Simulation summary

formula; space group; case; functional; remark; result
In5As3SO2; Pmm2; -; OFR2; -; calculated band gap Eg 0.00 eV
Hf₃TiRh₄As₄; No. 215; -; PET-OMat-S (machine-learned potential); without LO-TO splitting; highest optical phonon frequency at Γ 252 cm^-1
Zn₄Te₃Se; No. 38; -; GGA-PBEsol; doubtful; "ε∞ (isotropic average) 8.132; mean long-wavelength refractive index 2.852"
Nb₂Ru; No. 164; at 6 GPa; GGA-PBEsol; -; mean atomic volume 15.6 Å3/atom
KRbMg3GeP4; P2; +2.4% uniaxial strain along [001]; HSE06; -; lowest optical-branch frequency at the BZ center (negative for an imaginary mode) 42.74 cm^-1
TaNb₄; No. 139; on the lattice of TaMo4; r2SCAN+SOC; -; density of states within about 0.2 eV of the Fermi energy 1.258 states/eV per atom
SrTa₂Pt₂; No. 139; -; HSE12s; -; density of states within about 0.2 eV of the Fermi energy 0.413 states/eV per atom
Lu₂Pt₂Al; No. 12; -; HSE06; -; density of states within about 0.4 eV of the Fermi energy 0.487 states/eV per atom
CuAgSe₄O₁₀; No. 2; -; r2SCAN+D3(BJ); -; ΔEf -0.71 eV per atom
TaRh; No. 11; -; GGA-PBEsol; -; ρ(300 K) 20.2 micro-ohm cm
BaMgGe; No. 216; -; r²SCAN; -; calculated band gap Eg 0.32 eV
CdZnTe₂; No. 122; -; GW (G0W0 from HSE06); -; calculated band gap Eg 2.15 eV
bismuthinite (Bi₂S₃); -; -; r2SCAN+D3(BJ); without LO-TO splitting; highest optical phonon frequency at Γ 307 cm^-1
RbNa₂H₃; No. 71; -; r2SCAN+D3(BJ); -; electron effective mass m* 0.67 m0
MgGa₂Te₂Se₂; No. 5; -; SevenNet-0 (machine-learned potential); -; "transverse elastic wave velocity in the polycrystal 1.580 km s⁻¹; elastic Debye temperature θD 170.7 K"
Mg₅ZnS₂Se₂Te₂; No. 1; -; r²SCAN; -; "crystal density 3.462 g cm⁻³; mean distance to the closest neighbouring atom 2.500 Å; a-axis length 7.268 Å; unit-cell parameter b 7.269 Å; cell parameter along the c axis 7.335 Å; Zn–neighbour distance averaged over the 4 closest atoms 2.488 Å"